NdGdO₃ in Pna2₁ was studied in HSE06, on the structure from r2SCAN, where its ε_inf equals 4.03. The (110) surface of SrCo2Al9 in I41/amd (no spin) was studied in r²SCAN, where its workfunction equals 3.75 eV. ordered KMg₂BiTe₀.₅Se₀.₅ in P2₁ was studied in r2SCAN+rVV10, where its shear modulus equals 17 GPa and its tensile modulus equals 42 GPa. TlCu₂NbS₄ in Ama2 was studied in HSE06, where its calculated direct gap Eg^dir equals 2.64 eV, its calculated electronic band gap Eg with SOC included equals 2.56 eV, its density equals 4.55 g/cm^3 and its signed distance to the hull of all other phases (positive above) equals 3 meV atom⁻¹. BaScSb in P4/nmm was studied in r2SCAN+rVV10, where its current spin polarization P (majority minus minority) equals 63 %, its root-mean-square band velocity at EF equals 2.56 10⁵ m/s, its minimum directional plasma frequency equals 1.62 eV, its ρ0λ equals 47.8 10⁻¹⁶ Ω m², its resistivity times electron mean free path along the axis where the product is smallest equals 46.7 10⁻¹⁶ Ω m² and its (ρλ)_max (worst axis) equals 50.3 10⁻¹⁶ Ω m². In₂ClF₂ in I4/mmm was studied in r2SCAN+rVV10, where its current spin polarization P (majority minus minority) equals 0.00 %, its root-mean-square band velocity at EF equals 3.63 10⁵ m/s, its minimum directional plasma frequency equals 2.12 eV, its ρ0λ equals 26.9 10⁻¹⁶ Ω m², its resistivity times electron mean free path along the axis where the product is smallest equals 17.5 10⁻¹⁶ Ω m² and its (ρλ)_max (worst axis) equals 36.7 10⁻¹⁶ Ω m². Fe₄AlSi₃ in Im3̄m was studied in phonons alone in PBEsol, at 300 K, where its electron mean free path at room temperature equals 21.6 nm. Within SCAN, TiRuO₄ in Cmmm is found to have a density of 5.61 g/cm^3.